formula, system, method, remark, electric quadrupole coupling constant C_Q of the O-17 nucleus [MHz]
a-InGaZnO₄ model prepared by cooling at 270 K/ps, "O atom (bonded to 2 In and 1 Zn; 3.32 Å from the defect) at interstitial H (charge +1; as a hydroxyl; nearest metals Zn at 2.3 Å, In at 2.5 Å, Zn at 2.8 Å, In at 2.9 Å and Zn at 3.1 Å)", LAK on r2SCAN geometries, such values missed their lab check; a learned potential made the glass, 4.73